First-principles data

Within rev-vdW-DF2, cyclo[C(CH2CH3)CH2CH2CHCH] adsorbed on Al-terminated RuAl(100) is found to have a shortest bond from adsorbate C to surface Al of 2.09 Å and a longest C-C bond length within the adsorbate of 1.55 Å. Within rev-vdW-DF2, cyclo[C(CC)CCHCHCH](ads) on NiAl(110), Al/Ni-terminated is found to have a shortest bond from adsorbate C to surface Al of 1.96 Å, a shortest bond from adsorbate C to surface Ni of 2.01 Å and a longest C-C bond length within the adsorbate of 1.49 Å. Within rev-vdW-DF2, cyclo[CH2CHCHCHCHCHCHCH] adsorbed on Al-terminated θ-CuAl2(001) is found to have a shortest bond from adsorbate C to surface Al of 2.07 Å and a longest C-C bond length within the adsorbate of 1.54 Å. Within rev-vdW-DF2, CH3CH2CH2CH2/Al3Ti(110) (Al-terminated) is found to have a shortest bond from adsorbate C to surface Al of 2.03 Å and a C-C bond length within the adsorbate of 1.53 Å. NiCp2 adsorbed on bare α-Al2O3(0001) (associative (non-dissociative) adsorption at 0.73 nm⁻²) was studied in r²SCAN+rVV10 (remark: partly dissociated, with a bond stretched by over 18%), where its shortest bond from adsorbate C to surface Al equals 2.10 Å, its shortest bond from adsorbate Ni to surface O equals 2.00 Å, its largest change in Ni-C bond length on adsorption equals 2.090 Å and its largest change in C-C bond length on adsorption equals 0.038 Å. Within rev-vdW-DF2, CH2CHC adsorbed on Al/Sc-terminated Al3Sc(111) is found to have a shortest bond from adsorbate C to surface Al of 1.98 Å, a shortest bond from adsorbate C to surface Sc of 2.29 Å, a longest C-C bond length within the adsorbate of 1.47 Å and a longest C-H bond length within the adsorbate of 1.11 Å. Within rev-vdW-DF2, CH2NH2 adsorbed on Al-terminated γ-TiAl(110) is found to have a shortest bond from adsorbate C to surface Al of 2.05 Å, a shortest bond from adsorbate N to surface Al of 2.03 Å, a C-H bond length within the adsorbate of 1.10 Å, a C-N bond length within the adsorbate of 1.51 Å and a N-H bond length within the adsorbate of 1.03 Å.